DFT results

TiAl3-type Ni3Ta(100) surface, 3.6 Å slab | HSE06 hybrid DFT | density of states within about 0.2 eV of the Fermi level 0.781 states/eV per atom
Cu3Pt3Ti2 (space group R32) | HSE12s | density of states within about 0.2 eV of the Fermi level 0.298 states/eV per atom
double perovskite IrZnLa2O6(010) surface, 5.7 Å slab | DFT (PBEsol) | ionization potential 4.39 eV
Al2Pd(110) surface (space group Fm-3m), 18.7 Å slab | r2SCAN meta-GGA | surface energy 1.38 J/m²